First-principles data

With DFT (r2SCAN), we obtain for the (100) surface of K2CdSnO4 (space group I-4) a VBM depth below vacuum of 5.94 eV.